Calculated properties

When the surface reaction Mo(NH$_{2}$)(CO)$_{3}$(ads) → Mo(NH)(CO)$_{3}$(ads) + H(ads) on the Mo/N-terminated (001) plane of β-Mo$_{2}$N is calculated with optB88-vdW//rev-vdW-DF2 (remark: this method puts whole depositions too far uphill), the surface reaction energy ΔE, each adsorbate in its own cell is -0.08 eV.

We ran RPBE//rev-vdW-DF2 on the breakup of surface-bound SiCl$_{2}$OC(CH$_{3}$)(CHC(CH$_{3}$)(O)) into surface-bound acac and SiCl$_{2}$ fragments on the PtSi(011) slab terminated by silicon (bulk cell edges b < a < c) (acac: acetylacetonate) (remark: not checked against measurements) and found that its surface reaction energy ΔE, each adsorbate in its own cell is 0.66 eV.

When breakdown of Ti(NH)Cl$_{4}$ already adsorbed on N/Ti-terminated TiN(100) into TiCl$_{4}$* and NH* is calculated with RPBE//rev-vdW-DF2 (remark: this method puts whole depositions too far uphill), the surface reaction energy ΔE, each adsorbate in its own cell is 0.30 eV.

When the reaction CHNH* → HCN* + H* on Ru(10-15) is calculated with rev-vdW-DF2 (remark: not checked against measurements), the surface reaction energy ΔE, each adsorbate in its own cell is -0.39 eV.

When the F-transfer step from adsorbed BH$_{2}$F to the Mo(111) surface, BH$_{2}$F* → BH$_{2}$* + F* is calculated with rev-vdW-DF2 (remark: not checked against measurements), the surface reaction energy ΔE, each adsorbate in its own cell is -0.61 eV.

When the reaction O3* → O2* + O* on Rh(111) precovered with 9.9 O per nm² (1.01 nm² cell) is calculated with RPBE//rev-vdW-DF2 (remark: not checked against measurements; the layer rearranges into a higher form than its reference, and a lower one may exist; it may split as it lands; the search may have missed a lower arrangement of the layer), the surface reaction energy ΔE, each adsorbate in its own cell is -1.12 eV.

When the reaction O-[C2H6ClSi]* + MoCl5 → O-MoCl4* + [C2H6ClSi]Cl at a full inhibitor layer of dichlorodimethylsilane (bound by SiMe2Cl2 + H* → SiC2H6Cl* + HCl; 3.6 per nm²), less one molecule per cell, on amorphous Al2O3 with 7.2 OH per nm² (1.11 nm² cell) is calculated with optB88-vdW//r²SCAN+rVV10 (remark: not checked against measurements; one patch of a glass that a learned potential made; the separated products may be too high; the slab has a lower form), the overall reaction energy, separated reactants to separated products is -0.38 eV.

We ran r²SCAN+rVV10//rev-vdW-DF2 on CHCCHC(a) → CCHCC(a) + H(a) on IrAl(110)-Al/Ir (remark: not checked against measurements) and found that its surface reaction energy ΔE, each adsorbate in its own cell is 0.39 eV.